Calculated properties

Crystal & System & Functional & Remark & Quadrupole coupling C_Q of ⁶⁷Zn [MHz] \\
\hline
a-InGaZnO$_4$ obtained at a quenching rate of 270 K ps⁻¹ & Zn atom (bonded to 4 O; 3.51 Å from the defect) at interstitial H (charge -1; as H on metal; nearest metals Ga at 1.6 Å, Zn at 2.3 Å, Zn at 2.5 Å, In at 3.1 Å and Ga at 3.1 Å) & LAK on r2SCAN geometries & such values missed their lab check; a learned potential made the glass; usually not the lowest form at this charge & 19.6 \\